First-principles data

r2SCAN on HSE06 geometries run on baddeleyite-type hafnium oxide, Al(Hf)-Va(O), charge +2, spin 1/2, on the O site with 3 Hf at a mean 2.08 Å, about C1 symmetry, nucleus: O with 3 Hf at 2.06 to 2.15 Å, 2.73 Å from the atom with the most spin finished: eQV_zz/h at the ¹⁷O nucleus = -0.99 MHz, Voronoi atomic spin population ρ = 0.028 electrons
r2SCAN on HSE06 geometries run on sapphire (alumina), Va(Al)-H(i), charge -1, spin 1/2, about C1 symmetry, nucleus: O with 4 Al at 1.86 to 2.08 Å, 2.29 Å from the atom with the most spin finished: eQV_zz/h at the ¹⁷O nucleus = 3.34 MHz, Voronoi atomic spin population ρ = 0.148 electrons
r2SCAN on HSE06 geometries run on α-quartz silica (P3_221), Pt(i), charge -1, spin 1/2, about C1 symmetry, nucleus: O with 2 Si at 1.60 to 1.63 Å, 3.17 Å from the atom with the most spin (remark: this charge is never the stable one) finished: eQV_zz/h at the ¹⁷O nucleus = -5.38 MHz, Voronoi atomic spin population ρ = 0.018 electrons
DD-PBE0 on HSE06 geometries run on IGZO (P2/m), Si(Ga)-Va(Ga), Ga and Zn ordered in rows, charge -1, spin 1/2, about C1 symmetry, nucleus: O with 2 Ga at 1.89 to 2.20 Å and 2 Zn at 1.98 to 1.99 Å, 2.55 Å from the atom with the most spin (remark: this charge is never the stable one; the sign means little, as η is near 1) finished: eQV_zz/h at the ¹⁷O nucleus = 3.07 MHz
r2SCAN on HSE06 geometries run on wurtzite ZnO (P63mc), Ru on Zn's site, charge +3, spin 1/2, about Cs symmetry, nucleus: O with 4 Zn at 1.93 to 1.99 Å, 3.95 Å from the atom with the most spin, mean of 2 alike finished: eQV_zz/h at the ¹⁷O nucleus = 0.41 MHz, Voronoi atomic spin population ρ = 0.009 electrons
r2SCAN on HSE06 geometries run on HZO (Pc), Va(O), polar orthorhombic phase, Hf and Zr in alternate (001) planes, charge +1, spin 1/2, on the O site with 1 Hf and 2 Zr at a mean 2.11 Å, about C1 symmetry, nucleus: O with 2 Hf at 2.05 to 2.14 Å and 1 Zr at 2.13 Å, 3.21 Å from the atom with the most spin finished: eQV_zz/h at the ¹⁷O nucleus = 1.17 MHz, Voronoi atomic spin population ρ = 0.047 electrons